{"compound": "TiIr3", "space_group": "No. 194", "system": "(10-10) facet, 9.5 Å thin film", "method": "PBEsol", "E_surf [J/m2]": 2.90}
{"compound": "AsP5", "space_group": "No. 8", "system": "two-dimensional structure, 1L", "method": "rev-vdW-DF2", "remark": "doubtful", "CBM depth below vacuum [eV]": 4.35}
{"compound": "La2LuScO6", "space_group": "No. 156", "system": "(11-20) facet, 5.6 Å thin film", "method": "HSE06", "ionization potential [eV]": 4.81}
{"compound": "LaRh2Zn5", "space_group": "No. 71", "system": "(010) facet, 3.7 Å thin film", "method": "HSEsol", "remark": "doubtful: it includes the strain energy of another functional's geometry", "E_surf [J/m2]": 1.15}
{"compound": "HfPd4Zn5", "space_group": "No. 123", "system": "(101) facet, 6.0 Å thin film", "method": "r2SCAN+SOC", "remark": "doubtful: it includes the strain energy of another functional's geometry", "E_surf [J/m2]": 1.67}
{"compound": "BaSrRhGe", "space_group": "No. 160", "system": "calcium substitutional on strontium (Ca_Sr), on 1 of 7 sublattice sites", "method": "r2SCAN", "N(E) within ~0.4 eV of EF [states/eV per atom]": 0.887}
{"compound": "WO2Cl2", "space_group": "Cc", "system": "sheet, 2 layers", "method": "r2SCAN", "CBM depth below vacuum [eV]": 5.85}
{"compound": "HfO2", "space_group": "No. 60", "system": "(010) facet, 11.4 Å thin film", "method": "HSEsol+SOC", "calculated min. direct gap [eV]": 5.654, "experiment": "bulk HfO2 (phase not stated): smallest direct gap = 5.9 eV"}